Simulation summary

Task: estimate the HSE06 result for Sc on Al's site next to Zr on Al's site in wurtzite AlN [P63mc] (charge 0, spin 1/2, about C1 symmetry, nucleus: Sc with 4 N at 2.05 to 2.10 Å, part of the defect, 3.02 Å from the atom with the most spin) (remark: not checked against measurements; the sign means little, as η is near 1).
Answer: ⁴⁵Sc quadrupolar coupling constant CQ 15.3 MHz and asymmetry of the EFG tensor 0.91